{"formula": "O₈OsRaSr₂", "sg": "P2/m, no. 10", "xc": "r²SCAN", "effective hole mass along a direction 18° from the a axis [m0]": 3.9, "hole mass along the b-axis [m0]": 4.8, "hole mass 18° off the ab-plane normal [m0]": 6.2}
{"formula": "Cl₈Ga₂InRb", "sg": "P3̄, no. 147", "xc": "r2SCAN+rVV10", "m_h (∥ ab) [m0]": 14, "hole mass parallel to the c-axis [m0]": 1.4}